First-principles data

PBE0 gives TcAl₆Lu₁₇O₃₆ (space group P1) a formation energy per atom of -3.43 eV per atom.